ZrC2 in P6/mmm, No. 191 by GGA-PBEsol → formation energy per atom 0.60 eV/atom
HgCdS2 in P3m1, No. 156 by PET-MAD-S 1.6 (machine-learned potential) → formation energy per atom -0.53 eV/atom
Hf3ZrN4 in P4/mmm, No. 123 by r²SCAN (remark: doubtful: it includes the strain energy of another functional's geometry) → formation energy per atom -1.98 eV/atom
half-Heusler MgNiSb in F-43m by r²SCAN (remark: doubtful: it includes the strain energy of another functional's geometry) → formation energy per atom -0.45 eV/atom
cadmoselite (cadmium(II) selenide) by LDA (remark: doubtful: it includes the strain energy of another functional's geometry) → formation energy per atom -0.52 eV/atom; vs measured: formation enthalpy -144.8 kJ/mol, or -0.7504 eV/atom (hexagonal, 298 K)
Ta2VNbC2 in P3m1, No. 156 by r²SCAN → formation energy per atom -0.63 eV/atom
NbCo2Al in P4/mmm, No. 123 by GGA-PBEsol → formation energy per atom -0.38 eV/atom
V3Co in Pm-3n by BLYP → formation energy per atom -0.19 eV/atom
InB3P4 in P-4m2, No. 115 by GGA-PBEsol → formation energy per atom -0.12 eV/atom
NaCl-type lanthanum monoselenide by PET-OMAD-S (machine-learned potential) → formation energy per atom -1.88 eV/atom; vs measured: formation enthalpy -398.5 kJ/mol (298.15 K, derived from measured atomisation enthalpy, Knudsen effusion mass spectrometry)
TiTaCu2 in P-6m2 by r²SCAN → formation energy per atom 0.23 eV/atom
B1 titanium(IV) carbide by SevenNet-0 (machine-learned potential) → formation energy per atom -0.93 eV/atom; vs measured: formation enthalpy -44.1 kcal/mol (298 K, composition TiC0.996, corrected with newer TiO2 formation heat, combustion calorimetry)